With r2SCAN ΔSCF on r2SCAN+rVV10 geometries, we obtain for a surface Ga atom (bonded to 3 N, and to O of the adsorbate; level with the adsorbate-free surface's top heavy atom) beside intact adsorbed acetylacetone (enol) on clean GaN(10$\bar{1}$0) (θ = 1.01 nm⁻²) (remark: its lab check passed, but had no case like this; its calibration, in a metal, may not carry over; at best metastable, as a reacted form is lower) a binding energy E$_{b}$ of the gallium 2p3/2 level with respect to the vacuum level of the surface without adsorbates (calibrated to one measured line) of 1121.85 eV.